DFT results

According to harmonic transition-state theory on RPBE//rev-vdW-DF2, the reaction Co(iPr-amd)2* → Co(iPr-amd)* + iPr-amd* on Co(0001) (iPr-amd: N,N'-diisopropylacetamidinate) (remark: may be bound too weakly, as this method favours another spin; DFT didn't follow the whole path) has a log10 kb (s⁻¹ per site, unit coverages) at 300 °C of -3.3 and a log10 γ at 300 °C, γ = reaction probability per gas-surface collision of -29.1.
At the r²SCAN level, an ordered alloy with silicon at a site fraction x = 1/8 on the nitrogen sublattice of aluminum nitride [P6_3mc, no. 186] (wurtzite, charge-neutral Al8N7Si supercell, space group P3m1, uniaxial tension along [0001], other stress components relaxed) (remark: run without spin, though a magnetic state lies lower at the highest stress) shows a Cauchy stress at 10.4% tensile strain of 25.5 GPa, a Cauchy stress at 10.7% tensile strain of 25.4 GPa and a Cauchy stress at 11% tensile strain of 25.0 GPa.